DFT results

As measured, SiC (4H, P63mc) at ambient pressure has a = 3.073, c = 10.05 Å and a density of 3.2 g/cm³. Calculations on 4H-SiC [P6_3mc, no. 186] (at 8 GPa) with DFT (PBEsol) yield a lattice parameter along the a axis of 3.045 Å, a lattice constant c of 9.967 Å, a ρ of 3.327 g/cm^3, a mean distance to the closest neighbouring atom of 1.865 Å, a minimum distance from Si to its nearest neighbors of 1.863 Å and a maximum distance from Si to its first-shell neighbors of 1.874 Å.
Calculations on SnSi7 [R3m] with DFT (PBEsol) yield a lattice parameter along the a axis of 3.932 Å, a lattice constant c of 38.73 Å, a ρ of 3.029 g/cm^3 and a mean distance to the closest neighbouring atom of 2.373 Å.
Calculations on Ag2MnTlF7 [Imma, no. 74] with PBE+U yield a lattice parameter along the a axis of 7.873 Å, a b-axis lattice constant of 11.24 Å and a lattice constant c of 8.022 Å.
Calculations on Mg2Fe5GeC2 [P4/mbm, no. 127] with DFT (PBE) yield a lattice parameter along the a axis of 8.900 Å and a lattice constant c of 2.707 Å.